wurtzite GaN doped with 16.7% Cr on the cation sites, no applied stress, one SQS realization with cell contents Ga<sub>40</sub>Cr<sub>8</sub>N<sub>48</sub>; r2SCAN+rVV10; ECN of Ga 4.0; average first-shell bond length of Ga 1.945 Å; ECN of Cr 4.0; average first-shell bond length of Cr 1.956 Å; ECN of N 4.0; average first-shell bond length of N 1.947 Å
layered hexagonal GaN co-doped with 8.33 cat% Zn and 8.33 cat% Si, held flat, epitaxially strained to the (0001) plane of the wurtzite phase at +2% biaxial strain, single Ga<sub>40</sub>Zn<sub>4</sub>Si<sub>4</sub>N<sub>48</sub> SQS; r2SCAN+rVV10; ECN of Ga 3.3; average first-shell bond length of Ga 1.893 Å; ECN of Zn 3.1; average first-shell bond length of Zn 1.929 Å; ECN of Si 3.6; average first-shell bond length of Si 1.773 Å
Be+Ti co-substituted rocksalt GaN (cation-site fractions: 8.33% Be, 8.33% Ti), no applied stress, one SQS realization with cell contents Ga<sub>40</sub>Be<sub>4</sub>Ti<sub>4</sub>N<sub>48</sub>; r2SCAN+rVV10; ECN of Ga 5.9; average first-shell bond length of Ga 2.098 Å; ECN of Ti 5.3; average first-shell bond length of Ti 2.054 Å; ECN of Be 3.0; average first-shell bond length of Be 1.724 Å
rock salt GaN with Li on 2.08% of the cation sites and Ti on 4.17% of the cation sites, stress-free, one quasi-random Ga45Ti2LiN48 cell; r2SCAN+rVV10; ECN of Ga 6.0; average first-shell bond length of Ga 2.103 Å; ECN of Li 6.0; average first-shell bond length of Li 2.212 Å; ECN of Ti 5.9; average first-shell bond length of Ti 2.079 Å